Computed values

- ordered Fr₂Sb₀.₅As₂.₅ (space group Cm): r2SCAN hole effective mass (harmonic mean over directions) 0.601 m_e, ΔH_mix relative to Fr₂Sb₃ (Fmmm) and Fr₂As₃ (Fmmm) 9.768 meV per atom
- Mg2CdZnSe4 (space group Cm): PBEsol hole effective mass (harmonic mean over directions) 0.407 m_e, Voigt–Reuss–Hill shear modulus 16.63 GPa, Young's modulus (Voigt–Reuss–Hill average) 45.06 GPa, ν_H 0.355, speed of sound (longitudinal, polycrystalline) 4.103 km/s